First-principles data

r²SCAN+rVV10 predicts that ZrPdF8 [#7] has a calculated E_g of 1.5 eV. In the lab, Bi2O3 (α, monoclinic, P21/c) shows a band gap of 2.8 eV. DD-r²SCANH with spin-orbit coupling gives Bi2O3 [P42] a calculated E_g of 4.3 eV. r²SCAN+U gives NiSc2O5 [#15] a calculated E_g of 2.7 eV. r²SCAN+U+rVV10 predicts that CoWO7Se [#4] has a calculated E_g of 1.1 eV. r2SCAN meta-GGA gives HgBaGe2O6 [#86] a calculated E_g of 1.9 eV. an optimally tuned hybrid with spin-orbit coupling gives CuAgBaSiSe4 [#82] a calculated E_g of 2.0 eV. HSE06 hybrid DFT gives RuTiSrKO6 [#47] a calculated E_g of 2.4 eV. r²SCAN+U predicts that CrNi2CuO6 [#2] has a calculated E_g of 0.4 eV. r²SCANh predicts that VMnO3-I has a calculated E_g of 1.9 eV. When GeS2 (amorphous) is measured, the optical gap is 3.2 eV (298 K, approximate). HSE06 hybrid DFT predicts that germanium disulphide [#227] has a calculated E_g of 1.1 eV. HSE06 hybrid DFT predicts that silicon diphosphate [#5] has a calculated E_g of 8.2 eV. DD-r²SCANH with spin-orbit coupling predicts that GaBiO3 [#63] has a calculated E_g of 3.4 eV.